| crystal | space group | case | functional | remark | formation enthalpy [eV] |
|---|---|---|---|---|---|
| trigonal Zr3Pt2AuAl3 | P31m | neutral Au-on-Al antisite defect (Au_Al), pure-element reservoirs, 54-atom supercell | PET-OMAD-S (machine-learned potential) | - | 0.4 |
| rhombohedral YInSe2 | R3m | neutral O interstitial defect (O_i), pure-element reservoirs, 28-atom supercell | LDA | doubtful: it includes the strain energy of another functional's geometry | -2.8 |
| orthorhombic ordered In0.75Al0.25N | Pmm2 | neutral Li interstitial defect (Li_i), pure-element reservoirs, 32-atom supercell | SevenNet-l3i5 (machine-learned potential) | - | -0.2 |
| V3Cr5 | Im-3m | neutral Cr vacancy (next to 2 Cr and 6 V), 32-atom cell, Cr-rich | PBEsol | - | 3.2 |
| orthorhombic Hf5ZrC3N3 | Amm2 | neutral missing C atom (v_C) (next to 6 Hf), pure-element reservoirs, 24-atom supercell | optB88-vdW | doubtful: it includes the strain energy of another functional's geometry | 2.2 |
| trigonal Ta4Nb4CN3 | P3m1 | neutral interstitial N (N_i), pure-element reservoirs, 48-atom supercell | r²SCAN+SOC | doubtful: it includes the strain energy of another functional's geometry | -1.6 |
| Ca3Au2Ga7 | C2/m | neutral H interstitial, 36-atom cell, from the pure elements | HSE06 | doubtful: it includes the strain energy of another functional's geometry | 0.4 |
| cubic SrAu4Sn | F-43m | neutral Sn-on-Au antisite defect (Sn_Au), pure-element reservoirs, 24-atom supercell | rev-vdW-DF2 | doubtful: it includes the strain energy of another functional's geometry | 0.5 |
| tetragonal ordered In0.125Ga0.75Al0.125N | P-4m2 | neutral missing Ga atom (v_Ga) (site 2 of 2), pure-element reservoirs, 32-atom supercell | HSE06 | doubtful: it includes the strain energy of another functional's geometry | 7.6 |
| monoclinic Sr2ZrSnO6 | C2/m | neutral Zr-on-Sr antisite defect (Zr_Sr), pure-element reservoirs, 30-atom supercell | PBEsol | - | 1.9 |
| orthorhombic MoBr3 | Pmmn | neutral Cu interstitial defect (Cu_i), Br-rich case, periodic cell with 32 atoms | PET-OMat-S (machine-learned potential) | doubtful: it includes the strain energy of another functional's geometry | 1.2 |
| PdAl5 | I4/mcm | neutral N interstitial, 48-atom cell, Al-rich | revTPSS | doubtful: it includes the strain energy of another functional's geometry | -1.4 |